DFT results

1. AlCrS3 (C2, monoclinic): PBE formation energy -0.77 eV/atom
2. LiNiRh2 (Imm2, orthorhombic): r2SCAN density 9.01 g/cm³, energy above competing phases 42 meV/atom, cohesive energy 4.35 eV/atom, states at Fermi level 0.77 per eV per atom
3. Tl2Ag2TeS (Pmn21, orthorhombic): r2SCAN+rVV10 volume 24.9 Å³/atom
4. Be2SiC2 (P42/nmc, tetragonal): PBE volume 8.3 Å³/atom
5. NbW3B2 (Fmm2, orthorhombic): r2SCAN shear modulus 181.2 GPa, Young's modulus 456 GPa
6. LaGa2H (P3m1, trigonal), element: H: r2SCAN energy above rivals once emptied of H -73 meV per atom
7. NaCu2InI6 (C2, monoclinic): r2SCAN+rVV10 density 5.07 g/cm³, energy above competing phases 30 meV/atom, cohesive energy 2.65 eV/atom
8. Pr3Pt3Bi4 (I-43d), compare: mixture: PBEsol (remark: 4f levels left out) band gap in PBEsol 0.00 eV
9. Fe3O4 (I41/amd): HSE06 band gap by HSE06 0.67 eV
10. Cs2AuInI6 (I4/mmm, tetragonal): r2SCAN+rVV10 formation energy -0.95 eV/atom
11. K2LiAlN2 (Ibam, orthorhombic): HSE06 calculated band gap 2.74 eV
12. Pb2PtI6 (P21/c, monoclinic): r2SCAN+rVV10 density 6.55 g/cm³, energy above competing phases 66 meV/atom, cohesive energy 2.82 eV/atom